Simulation summary

Task: estimate the HSE06 result for aluminum-site yttrium (YAl) in wurtzite aluminium nitride (charge +1, spin 1/2, about Cs symmetry).
Answer: N↑ − N↓ summed over all Al atoms -0.01 electrons, N↑ − N↓ summed over all N atoms 0.95 electrons and N↑ − N↓ summed over all Y atoms 0.05 electrons

Q: What does PBEsol on HSE06 geometries give for a hafnium–hydrogen defect pair (Hf_Al–H_i) in corundum (aluminum(III) oxide) (charge +1, spin 1/2, about C1 symmetry) (remark: this charge is never the stable one)?
A: The N↑ − N↓ summed over all Al atoms is 0.02 electrons, the N↑ − N↓ summed over all H atoms is 0.52 electrons, the N↑ − N↓ summed over all Hf atoms is 0.09 electrons and the N↑ − N↓ summed over all O atoms is 0.37 electrons.